HSE06 on r²SCAN geometries run on InGaZnO₄ (amorphous, quench rate = 3 K/ps), O atom (bonded to 1 In, 1 Ga and 1 Zn at 1.83 to 2.12 Å), defect-free, quenched sample 2 (remark: such values missed their lab check; a learned potential made the glass) finished: C_Q(¹⁷O) = 3.65 MHz